formula; symmetry; system; functional; strain normal to the (001) plane [%]
Sn7Ir5; I4mm; biaxially strained by -1.5% in the (001) plane; DFT (PBE); 1.196